Simulation summary

According to GGA-PBEsol, the (10-11) surface of CoPt4 (space group R-3m) (9.4 Å film) has a DOS near E_F (about ±0.2 eV) of 1.358 states/eV per atom, a spin polarization near E_F of -12.19 % and a maximum local spin moment of 2.052 μ_B.
At the r²SCAN level, a (101)-oriented YCu4Zn2 surface (space group #139) (11.6 Å film) shows a DOS near E_F (about ±0.2 eV) of 0.489 states/eV per atom.
At the r²SCAN level, Ti2ZnSn (space group #139) shows a DOS near E_F (about ±0.2 eV) of 0.682 states/eV per atom and an avg. Fermi velocity v_F of 3.647 10⁵ m/s.
At the r²SCAN level, a (101) film of Mg3AuAg2 (about 9 Å thick ({310} on the underlying cubic axes), with Cu for the outermost Ag) shows a DOS near E_F (about ±0.2 eV) of 0.345 states/eV per atom.
According to HSE12s, a (110)-oriented LiCu2Si surface (space group #225) (4.0 Å film) (remark: doubtful) has a DOS near E_F (about ±0.2 eV) of 0.226 states/eV per atom.
According to LDA, a (100) surface slab of BaRuZnP (about 8 Å thick (on the ordered crystal's own axes), with Os for the outermost Ru) has a DOS near E_F (about ±0.2 eV) of 0.563 states/eV per atom.
At the SOGGA level, a (100) surface slab of Cu8Al (about 8 Å thick ({110} on the underlying cubic axes), with Co for the outermost Cu) shows a DOS near E_F (about ±0.2 eV) of 1.144 states/eV per atom, a spin polarization near E_F of -69.02 % and a maximum local spin moment of 1.725 μ_B.
At the HSE06 level, In5As2Sb3 (space group #166) shows a DOS near E_F (about ±0.2 eV) of 0.472 states/eV per atom.
According to BEEF-vdW, a (101)-oriented Nb4VGa3 surface (space group #140) (8.9 Å film) has a DOS near E_F (about ±0.2 eV) of 0.983 states/eV per atom.
At the r²SCAN level, VNi5 (space group #65) shows a DOS near E_F (about ±0.2 eV) of 1.073 states/eV per atom.
According to r²SCAN, the (001) surface of MnPt2Cu6 (space group C2/m) (11.1 Å film) (remark: not the ground state) has a DOS near E_F (about ±0.2 eV) of 0.296 states/eV per atom, a spin polarization near E_F of -6.30 % and a maximum local spin moment of 4.000 μ_B.
According to LDA, the (100) surface of Sr6InAl (space group I4/mmm) (14.3 Å film) (remark: doubtful) has a DOS near E_F (about ±0.2 eV) of 0.946 states/eV per atom.
According to r²SCAN, the (100) surface of CaAu2GaAl (space group I-4m2) (4.1 Å film) has a DOS near E_F (about ±0.2 eV) of 0.895 states/eV per atom.
At the rev-vdW-DF2 level, the (11-20) surface of Hf4C2AsSe (space group P-6m2) (5.1 Å film) shows a DOS near E_F (about ±0.2 eV) of 0.626 states/eV per atom.
At the LDA level, a (100)-oriented Ni3Sn2Sb surface (space group #63) (5.9 Å film) (remark: doubtful) shows a DOS near E_F (about ±0.2 eV) of 0.494 states/eV per atom.
According to optB88-vdW, a (11-20)-oriented SrAs surface (space group #187) (7.2 Å film) (remark: doubtful) has a DOS near E_F (about ±0.2 eV) of 0.544 states/eV per atom.